Q: What does PBEsol give for Zr3Co3Ge2Si (space group P-6, no. 174)?
A: The calculated density is 7.776 g/cc, the mean nearest-neighbour distance is 2.516 Å, the unit-cell parameter a is 6.316 Å, the c is 3.856 Å and the ⟨d⟩ from the Zr site to its 15 NNs is 2.956 Å.

Q: What does PBE give for MnFe2Pt3 (space group P2/m, no. 10)?
A: The magnetic moment per atom is 1.77 μB per atom.

Task: estimate the PBEsol result for an atomically thin sheet of Bi5SbSeTe8 (biaxial strain ε∥ = -1%).
Answer: CBM depth below vacuum 4.38 eV

Q: What does SevenNet-0+D3(BJ) (machine-learned potential) give for HfTiS4 (space group P2/m, no. 10) (under an applied pressure of 2 GPa)?
A: The cell volume per atom is 18.8 Å³/atom.